Calculated properties

r2SCAN+rVV10 run on clean Ir(111) surface after uptake of 11.8 Cl atoms/nm², 0.76 nm² cell (remark: a rebuilt layer, which a real surface needn't reach; from a provisional projection) finished: average ICOHP of the Cl-Ir bonds for added Cl coordinated to 1 Ir = -3.47 eV, mean ICOBI per Cl–Ir bond, added Cl with 1 Ir neighbours = 0.54